First-principles data

r2SCAN meta-GGA gives Si33C31 in P3m1 a volumetric mass density of 3.20 g/cm3, an energy relative to competing phases of 44 meV/atom, a cohesive energy (E_coh) of 6.34 eV atom⁻¹ and a Fermi-level density of states of 0.03 per eV per atom.